- Si(111) surface with each topmost Si atom capped by a single CH3, etch step (*Si)3Si(CH3) + H2O(g) + H2O(g) → (*Si)2Si(CH3)(OH) + *SiH + H2O(g) (H2O breaking the Si-Si back bond, with a second H2O as the proton's relay), 1.15 nm² cell: r2SCAN+rVV10 (remark: the saddle covers only a later part of the step) barrier ZPE correction (referenced to the adsorbed initial state) -0.03 eV, zero-point vibrational energy (ZPVE) contribution to the transition state energy relative to isolated reactants 0.08 eV
- α-cristobalite SiO2(101) with single silanols (one OH per surface Si) at 4.9 per nm², reaction O-Hf(NEt2)3* → O-Hf(NHEt)(NEt2)2* + CH2=CH2 (alkene elimination; following O-H* + Hf(NEt2)4 → O-Hf(NEt2)3* + HNEt2; the grafted Hf is bonded to one O and one OH of the surface), 1.63 nm² cell: r2SCAN+rVV10 zero-point correction to the activation barrier (from an intermediate) -0.24 eV, difference in zero-point energy between the separated products and the reactant state (products minus reactant) -0.14 eV